rhombohedral Ca2Ir3Si (R-3m) | vdW-DF-cx | N(E) within ~0.2 eV of E_F 0.626 states/eV per atom
rhombohedral H6SeSBr2 (R3m), +1% (0001) biaxial strain, out-of-plane dimension fixed | DFT-LDA | m_e* 0.31 m_e
monoclinic La3Al15Zr5O37 (Cc) | r2SCAN+D3(BJ) (remark: doubtful: the cell isn't fully relaxed) | formation energy from the elements -3.36 eV per atom
orthorhombic Zr2Ru3PdSi2Ge (Amm2) | PET-OMat-S (machine-learned potential) | VRH shear modulus G 80.98 GPa | VRH-averaged elastic modulus E 212.2 GPa | Voigt-Reuss-Hill Poisson ratio ν_VRH 0.310 | longitudinal sound velocity v_l (polycrystalline) 5.889 km/s | aggregate shear-wave velocity V_S 3.089 km/s | Debye temperature (elastic) 411.0 K
tetragonal MgMnSi (P4/nmm), [001] axis strained by +2.4%, remaining dimensions unchanged | DFT-LDA | net magnetic moment μ 0.63 μB/atom
CdHgZn3O5 (R3m) | r2SCAN meta-GGA | formation energy from the elements -1.22 eV per atom
triclinic Zr4N4AtI3 (P-1) | r2SCAN+D3(BJ) | m_e* 0.44 m_e
W2Pd2AgAu (Imma) | DFT-LDA | N(E) within ~0.4 eV of E_F 0.471 states/eV per atom
tetragonal CeCu2Si2 (I4/mmm), at p = 4 GPa | r2SCAN meta-GGA (remark: without LO-TO splitting) | top zone-centre optical mode 453 cm-1
cubic VRh3 (Pm-3m), (001) biaxial strain, ε = +0.8% | HSE06 hybrid DFT | calculated electronic band gap 0.00 eV
hexagonal La2Te2HF (P-6m2) | HSE06 hybrid DFT | formation energy from the elements -2.22 eV per atom
monoclinic Ir4PtNi (Pm) | DFT (PBEsol) | N(E) within ~0.4 eV of E_F 1.481 states/eV per atom | spin polarization ratio near the Fermi energy -1.59 % | largest atomic spin magnetic moment 0.182 μB
rhombohedral PdAu2Sn4 (R-3m) | PET-OMat-S (machine-learned potential) | bulk modulus B 75 GPa
cubic UPt4Au (F-43m) | PET-OMat-S (machine-learned potential) | bulk modulus B 194 GPa
PdNiSi (P4/nmm) | r2SCAN meta-GGA | formation energy from the elements -0.65 eV per atom
rhombohedral MnFe3 (R-3m) | MACE-MPA-0 (machine-learned potential) | formation energy from the elements 0.06 eV per atom
orthorhombic YGeNO2 (Imma) | r2SCAN+rVV10 | average volume per atom 10.8 Å³/atom
tetragonal URuSb2 (P4/nmm) | PET-OMat-S (machine-learned potential) | formation energy from the elements -0.30 eV per atom
C6H8N3O5Re (P-1) | rVV10 (remark: doubtful) | m_h* (harmonic average over directions) 5.218 m_e
MgNi2O3 (Immm) | MACE-MPA-0 (machine-learned potential) | Debye temperature (elastic) 640.9 K
BaBi2HfO6 (R3) | MACE-MPA-0+D3(BJ) (machine-learned potential) | lowest optical phonon frequency at Γ (imaginary shown as negative) 80.02 cm-1
Ti3PtS8 (R-3m), +4.5% biaxial strain in the (0001) plane | HSE06+D3 | average volume per atom 21.1 Å³/atom
rhombohedral BeHgZn2Te4 (R3m) | HSE06 hybrid DFT (remark: doubtful: it includes the strain energy of another functional's geometry) | formation energy from the elements -0.45 eV per atom
rhombohedral CdAl4Sb4Se (R3m) | SevenNet-0 (machine-learned potential) | formation energy from the elements -0.29 eV per atom
monoclinic PNO2F6 (C2/m), (001) biaxial strain, ε = -2% | r2SCAN+D3(BJ) | average volume per atom 11.1 Å³/atom
Heusler FeCo2Ge, (110) biaxial strain, ε = -3% | r2SCAN meta-GGA | average volume per atom 11.1 Å³/atom
orthorhombic carbon tetrafluoride (CF4) (Cmc21), at p = 3 GPa | HSE06+D3 | maximum distance from C to its first-shell neighbors 1.325 angstrom | volumetric change -19.92 %
rhombohedral BiGa2FeO6 (R3) | DFT (PBEsol) (remark: not the ground state) | formation energy from the elements -1.49 eV per atom
triclinic Li2C2N2SeS (P1), P1 ordered phase, 56% dissimilar pairs | DFT-LDA (remark: doubtful: it includes the strain energy of another functional's geometry) | ΔE vs. Pm order -0.300 meV atom⁻¹
rhombohedral FeNiF6 (R-3) | HSE06 hybrid DFT (remark: doubtful: the run may have ended in a false, metastable or unconverged electronic or spin state) | calculated electronic band gap 0.00 eV
trigonal Ba2NiAg3Si2 (P3m1), at p = 6 GPa | DFT (PBEsol) | average volume per atom 21.2 Å³/atom
rhombohedral HgZn4S2Te3 (R3m), (0001) biaxial strain, ε = +1% | BEEF-vdW | strain-induced change in total energy 1.125 meV atom⁻¹ | mean biaxial stress (tension positive) 0.770 GPa